First-principles data

crystal & space group & functional & hole Fermi surface complexity factor (HSE06) & HSE06 hole effective mass along the lightest direction [m_0] & mh* in the heaviest direction (HSE06) [m_0] & smallest HSE06-calculated vertical energy distance from the hole band to the next band near the VB edge [eV] & assured hole Fermi surface complexity factor (HSE06) & assured valence-band density of states effective mass at the HSE06 level [m_0] \\
\hline
Mg₂SrAs₂ & P6₃/mmc & DFT-HSE06 & 9.7 & 0.15 & 3.90 & 0.02 & 9.7 & 1.88 \\